Simulation summary

HSE06 on r2SCAN geometries gives a Ga atom (bonded to 4 O; to 5 O without the defect; 2.19 Å from the defect) at an O vacancy (charge +2; the missing O was bonded to 3 Ga; nearest metals Ga at 2.0 Å, Ga at 2.2 Å, Ga at 2.2 Å, Ga at 3.1 Å and Ga at 3.6 Å) in amorphous Ga-Zn mixed oxide with a molar Ga-to-Zn ratio of 5:1 (remark: such values missed their lab check; a learned potential made the glass) a ⁷¹Ga quadrupole coupling C_Q (eQV_zz/h) of 22.9 MHz.
HSE06 gives a vanadium-on-silicon substitution adjacent to a fluorine interstitial defect in 4H-silicon carbide (4H polytype, charge -1, spin 1/2, on the hexagonal site of Si, about Cs symmetry, nucleus: Si with 4 C at 1.84 to 1.89 Å, 3.11 Å from the atom with the most spin, mean of 2 alike) (remark: a mean over unlike nuclei or directions; the isotropic part lacks core polarization) a weakest principal silicon-29 hyperfine coupling of -15.6 MHz, a ²⁹Si A-tensor principal component of second-largest magnitude of -16.0 MHz and a ²⁹Si HF tensor principal value Aii (largest in magnitude) of -18.8 MHz.
rev-vdW-DF2 predicts that a single indium adatom on bare TiN(111) ending in Ti (remark: the same calculation in r2SCAN+rVV10 missed its lab check on metal adatoms) has an adatom adsorption energy, E_ads = E(slab+atom) − E(slab) − E(atom) of -3.061 eV.
RPBE//rev-vdW-DF2 gives *SiF(CH3)3 → *Si(CH3)3 + *F over Pt(111) (remark: not checked against measurements) an energy of reaction with all species adsorbed separately of 1.38 eV.
RPBE//rev-vdW-DF2 predicts that the reaction MoCp2* → Mo(cyclo[CCHCHCHCH])(Cp)* + H* on Si-terminated hexagonal MoSi2(10-11) (remark: the surface itself rearranges; a lower path, on which other bonds change too, may exist; a much lower path may exist) has a transition-state energy relative to the adsorbed reactant of 1.29 eV.
rev-vdW-DF2//r2SCAN+rVV10 gives the etch step (*NH)Si(CH3)3 + HF(g) + H2O(g) → *NH2 + H2O(g) + SiF(CH3)3(g) (HF breaking the last Si-N back bond, with H2O as the proton's relay) on α-cristobalite SiO2(101) with 4.9 single silanols per nm² (1.63 nm² cell) (remark: not checked against measurements; a better way to the gas may need less) a total desorption energy of the two gaseous products of 1.13 eV.
r2SCAN ΔSCF predicts that a germanium-on-zirconium substitution adjacent to a titanium-on-zirconium substitution in baddeleyite (zirconium dioxide) (charge 0, atom: O with 1 Ge at 1.89 Å and 2 Zr at 2.20 to 2.23 Å, 1.9 Å from the defect) (remark: such values missed their lab check) has an O 1s binding energy shift with respect to the corresponding site in the pristine bulk of -0.09 eV, an O 1s binding energy minus its site-averaged value in the defect-free lattice of 0.13 eV, an initial-state contribution to the O 1s core-level shift relative to the same site in the perfect crystal of 0.02 eV and a final-state relaxation contribution to the O 1s BE shift from the perfect-lattice value at the same site of -0.11 eV.
r2SCAN predicts that a freestanding 1.22-nm-thick (100)-oriented thin film of PtAl (No. 198) (10 atomic planes, top and bottom Al/Pt-terminated and truncated 0.92 Å above the next Al/Pt plane, ordered O adatoms on the top face at a coverage of 4.2 nm⁻², 300 K, in-plane transport along the better-conducting <100> axis) (remark: not checked against measurements) has a G_ball/W (ΔEF = -0.2 eV) of 4.92 G₀/nm, a G_ball/W (ΔEF = -0.1 eV) of 4.64 G₀/nm, a G_ball/W (ΔEF = +0.1 eV) of 3.08 G₀/nm and a G_ball/W (ΔEF = +0.2 eV) of 3.74 G₀/nm.
rev-vdW-DF2 predicts that adsorbed SiH2Cl2 on bare Ni(100) (coverage 1.04 per nm², reacted: split into SiH (on Ni), H (on Ni) and 2 × Cl (on Ni), 1 Si-H and 2 Si-Cl bonds opened) (remark: the same calculation in r2SCAN+rVV10 missed its lab check; other products may be lower) has an adsorption energy of the reacted state relative to the gas-phase molecule (negative if exothermic) of -3.97 eV.
harmonic transition-state theory on optB88-vdW//rev-vdW-DF2 predicts that the surface reaction IrF6* → IrF5* + F* over IrSi(011), Si-terminated, axes b < a < c, with a preadsorbed I density of 7.6 per nm² (slab area 1.57 × 10⁻¹⁴ cm² per cell) (remark: the same calculation in rev-vdW-DF2 missed its lab check on clean surfaces' barriers; the layer rearranges into a higher form than its reference, and a lower one may exist; may be too fast, as any rise to the separated fragments isn't counted) has a log10 of the rate constant of the forward reaction in s⁻¹ at 200 °C of 10.3, a log10 of the rate constant of the forward reaction in s⁻¹ at 300 °C of 10.7 and a log10 of the rate constant of the forward reaction in s⁻¹ at 400 °C of 11.0.
r2SCAN + one-dimensional multiphonon theory with HSE06 coupling predicts that Cd on In's site in bixbyite In2O3 (Ia-3) (on the In site with 6 O neighbours at a mean 2.19 Å, net spin 2 μB at charge +1 and 1 μB at charge 0) (remark: the same atoms are lower as another defect; the host also self-traps holes; from an extrapolated curve; such values missed their lab check badly, and real capture can be far faster) has a direct NMP hole capture cross section, 300 K, charge state 0 of 3.2e-18 cm².
r2SCAN predicts that an oxygen divacancy in alpha-aluminum oxide (No. 167) (spin magnetic moments of 1 and 0 μB in charge states +3 and +2, respectively) (remark: one charge is never the lowest (negative U); the pair isn't bound at some charges; this method missed its lab check) has a (3+/2+) defect level above the top of the valence band of 1.94 eV and a (3+/2+) defect level below the bottom of the conduction band of 5.21 eV.
r2SCAN molecular dynamics gives the recoil ejection of NH from the surface of F- and NH-bearing β-Si3N4(0001) (6.0 and 6.0 per nm² respectively) (kick 25° from the outward normal at a random open azimuth to the group NH as a whole, which has 2 N-Si bonds to the surface and whose N lies 1.32 Å below the highest atom, 1.50 nm² cell at 0 K, one trajectory after a recoil of 11.47 eV) a strongest force attracting the NH species back towards the surface of 8.41 eV/Å, a vertical displacement of NH at maximum force of 0.8 Å, an off-normal angle of the NH trajectory as it gets clear of the surface of 13 °, an E_trans,∥(NH) on clearing the surface of 0.09 eV, an internal kinetic energy of NH at the moment of escape of 0.31 eV and a kinetic energy of the substrate when the NH group clears the surface of 1.56 eV.
r2SCAN+rVV10 predicts that a 180°-twisted heterobilayer of MgCl2 atop PtSe2 with the stacking sequence AbC BaC (site order bottom to top, uppercase = anion, coherently strained layers) (remark: not checked against measurements) has a stacking energy with respect to AbC AcB of -2.62 meV per unit cell, a van der Waals gap (distance between facing atomic planes) of 3.212 Å, an electrostatic potential difference (vacuum above minus vacuum below) of 149.0 mV, an interlayer shear phonon frequency with the layers treated as rigid of 17.4 cm-1, an interlayer breathing mode of rigid layers of 34.4 cm-1 and an electron transfer from the bottom layer to the top layer of -3.65 ×10¹² cm⁻².
PBEsol predicts that the band of the in-plane vibration of H bonded to three Mo (the lower in wavenumber of 2 such; one mode per cell) at the reacting site after the step H2S → SH* + H* (H2S dissociates at a bond to H) on Mo(110), with half a layer of O in threefold hollows (2×1) (1.1 nm² cell) (remark: such values missed their lab check in r2SCAN+rVV10; the product may have lower forms) has a wave number (harmonic) of 746 cm-1.
HSE06-D3(BJ)//r2SCAN+rVV10 predicts that the reaction AsH2C(CH3)3(g) → AsHC(CH3)3* + H* (dissociative adsorption) at the two atoms of one dimer (bare As and bare As) on clean InAs(001) with the β2(2×4) reconstruction (for a top dimer in a 2.96 nm² periodic cell) (remark: not checked against measurements; the adsorbed state is at another site) has a binding energy before reaction (negative if bound) of -1.28 eV.
r2SCAN+rVV10 gives a rearranged form of fluorinated monoclinic HfO2(-111), with F, after adsorbing 3.1 HF per nm² (1.31 nm² cell) (remark: a rebuilt layer, which a real surface needn't reach; from a provisional projection) a F-Hf ICOHP (avg.), added F attached to 2 Hf of -4.40 eV and a mean F-Hf bond order (ICOBI) for added F bonded to 2 Hf of 0.44.
binary-encounter-Bethe (BEB) theory on G0W0 levels//ωB97X-D3(BJ) gives gaseous FeBr(CO) (name: bromo(carbonyl)iron) (remark: not checked against measurements) a total electron-impact ionization cross section at the peak of 10.9 Å² and a peak position of the electron-impact ionization cross section of 84 eV.
harmonic transition-state theory on RPBE//rev-vdW-DF2 predicts that the reaction Ir(EtCp)(cod)* + O* → Ir(cyclo[C(CHCH3)CHCHCHCH])(cod)* + OH* on Ir(211) precovered with 7.7 O per nm² (1.82 nm² cell, cod: 1,5-cyclooctadiene) (remark: may be too fast, as any rise to the separated fragments isn't counted) has a 200 °C forward rate constant per site at unit coverages, log10(k/s⁻¹) of 9.0, a 300 °C forward rate constant per site at unit coverages, log10(k/s⁻¹) of 9.8 and a 400 °C forward rate constant per site at unit coverages, log10(k/s⁻¹) of 10.3.
optB88-vdW//rev-vdW-DF2 gives CH3 adsorbed on the Rh(211) surface with 1.7 preadsorbed Cp ligands per nm² (slab area 1.78 × 10⁻¹⁴ cm² per cell) (remark: the same calculation in rev-vdW-DF2 missed its lab check on clean surfaces; the search may have missed a lower arrangement of the layer) an adsorption energy E_ads (negative = bound) of -2.31 eV.
r2SCAN gives a titanium interstitial defect in hafnon (hafnium orthosilicate) (most stable configuration on the diffusion path) (remark: depends on the cell's size; a rival form or path lies close; not checked against measurements) a lowest eigenvalue of the elastic dipole tensor in charge state +4, with the Fermi level at the VBM (positive for lattice expansion) of 15.9 eV, a median eigenvalue of Pij for q = +4 and EF = Ev (positive = lattice expansion) of 23.5 eV and a largest principal value of the elastic dipole tensor in charge state +4 with the Fermi level at the VBM (positive for lattice expansion) of 27.7 eV.
HSE06-D3(BJ)//r2SCAN+rVV10 predicts that the etch step *Ga + *OH + HCl(g) + H2O(g) → *Ga-Cl + H2O(g) + H2O(g) (HCl turning OH into H2O, with H2O as the proton's relay) on OH/H-terminated GaAs(110) (OH on every top Ga, H on every top As) (periodic surface cell, 1.35 nm² in area) (remark: not checked against measurements; a better way to the gas may need less; the surface is metastable, as it has a lower form) has a total desorption energy of both gaseous products of 1.34 eV.
r2SCAN gives a Ga atom (bonded to 5 O at 1.88 to 1.96 Å) in amorphous Ga-Zn mixed oxide with a molar Ga-to-Zn ratio of 2:1 (pristine structure from quench run 8) (remark: such values missed their lab check; a learned potential made the glass) a ⁷¹Ga quadrupole coupling C_Q (eQV_zz/h) of -16.3 MHz and an EFG asymmetry parameter η of 0.67.
r2SCAN gives Cr at the (11-23)[1-100] symmetric tilt grain boundary in hcp Ru (one solute atom per 0.83 nm²) (remark: only its sign was checked against measurements; the host has moments that may be an artifact) a Rice-Wang strengthening energy per solute atom (positive = strengthening, negative = embrittling), solute in its most stable site on either fracture surface of -0.32 eV and a change in ideal work of separation per area, solute in its most stable free-surface site on either side of -0.06 J/m^2.
RPBE + harmonic transition-state theory on rescaled rev-vdW-DF2 geometries and vibrations gives inward hydrogen diffusion at NiAl(100) (Al-terminated) (1.5 H atoms per nm², from the lowest-energy adsorption site to the lowest-energy subsurface site at depth ≤ 2.15 Å, without tunneling) (remark: not checked against measurements) a decadic logarithm of the 200 °C rate coefficient in s⁻¹ of -2.4, a decadic logarithm of the 300 °C rate coefficient in s⁻¹ of 0.2 and a decadic logarithm of the 400 °C rate coefficient in s⁻¹ of 2.1.
r2SCAN+rVV10 predicts that the reaction Al-N + H2S → Al-SH + H-N of one molecule with one Al-N bond in AlN (amorphous) (one 1.84 Å bond, chosen for its low-lying saddle point, between the attacked Al (bonded to 4 N) and the leaving N (bonded to 4 Al, at 87°, 119° and 125° to the bond)) (remark: this method missed its lab check on reaction energies; a learned potential made the glass; other bonds change too; the search is unsure in glasses with a metal; the attacked bond doesn't fully break) has a ΔG of reaction at 25 °C, 1 bar per gas of 1.29 eV, a ΔG of reaction at 400 °C, 1 bar per gas of 1.99 eV and a ΔG of reaction at 900 °C, 1 bar per gas of 2.89 eV.
G0W0@ωB97X-D3(BJ)//ωB97X-D3(BJ) predicts that gaseous Mo(vtms)(CO)5 (name: pentacarbonyl(vinyltrimethylsilane)molybdenum) (remark: not checked against measurements) has a negative of the energy of occupied level 25 relative to vacuum, counted from the highest, degenerate levels grouped of 34.4 eV.
ωB97X-D3(BJ) gives the gas-phase insertion TiF4 + SiHCl → Ti(SiHClF)F3 a Ti–F distance in the product (broken bond) of 3.45 Å, a product Mayer bond order for the broken titanium–fluorine bond of 0.03, a new Ti–Si bond length in the product of 2.55 Å, a Mayer bond order of the new Ti-Si bond in the product of 0.93, a new Si–F bond length in the product of 1.60 Å and a Mayer bond order of the new Si-F bond in the product of 1.12.
r2SCAN gives diffusion of Cu along the Σ11 (113)[1-10] symmetric tilt GB in fcc Al (remark: this method missed its lab check) a Q = E_f + Em along [1-10] (E_f = 0 if no defect must form) of 1.07 eV, a Q = E_f + Em along [33-2] (E_f = 0 if no defect must form) of 1.35 eV, an activation energy difference relative to bulk diffusion, along the easiest direction of -0.31 eV and an activation enthalpy of s·δ·Dgb relative to volume diffusion, lowest-energy direction of -0.36 eV.
optB88-vdW on rev-vdW-DF2 geometries predicts that an ordered monolayer of the alcohol C4H10O (R-OH → RO* + ½ H2, R = butyl) on unmodified gold (111) (5.49 × 10¹⁴ molecules/cm², 2 per cell) (remark: not checked against measurements; noisy by about 0.05 eV; without the herringbone reconstruction) has a work function of the bare surface of 5.49 eV.
DD-PBE0 + transition-state theory with r2SCAN prefactors gives an O vacancy in amorphous InGaZnO4 (cooled at 3 K/ps) (mean over sites) (remark: a learned potential made the glass; not checked against measurements) a common logarithm of the vacancy jump frequency in s⁻¹ over the lowest barrier, charge state +2, at 100 °C of 2.8 and a common logarithm of the vacancy jump frequency in s⁻¹ over the lowest barrier, charge state +2, at 250 °C of 5.8.
r2SCAN predicts that an In atom (bonded to 6 O; 3.86 Å from the defect) at an O vacancy holding two H (charge +2; as one H on metal and a hydroxyl; the missing O was bonded to 1 In, 1 Ga and 1 Zn; nearest metals Zn at 1.9 Å, Ga at 1.9 Å, In at 2.3 Å, Ga at 3.3 Å and In at 3.7 Å) in In-Ga-Zn oxide (amorphous, 3:2:1 metal atomic ratio) (remark: not checked against measurements; a learned potential made the glass; without the cell's charged background, about 0.2 eV higher per unit of positive charge; with the core hole its sign may differ) has an initial-state In 1s core-level binding energy shift relative to the In average in the defect-free film of 0.23 eV and an initial-state contribution to the In 1s binding energy shift, referenced to the same atom with no defect present of -0.06 eV.